First-principles data

At the PBE level, Cu(111) at 400 °C and 10000 Pa shows a lowest exchange energy with the second layer of 0.00 eV, a barrier of O + H of 1.13 eV and a log10 of the cleaning time in seconds of -3.57.